DFT results

When a surface O atom (bonded to 3 In; accepting an H bond from N; 0.4 Å below the adsorbate-free surface's top heavy atom) beside reacted Hf(NEtMe)4 (turned into C12H33HfN4 (with H from the slab, on O)) on surface-hydroxylated bixbyite-structured In2O3(111) bearing 3.4 bridge-bonded OH per nm² (surface concentration Γ = 0.56 nm⁻²) is calculated with r2SCAN+rVV10 (remark: other products may be lower), the min. O-In bond distance is 2.13 Å, the length of the longest oxygen–indium bond is 2.22 Å and the H···acceptor distance of the hydrogen bond accepted from N is 1.74 Å.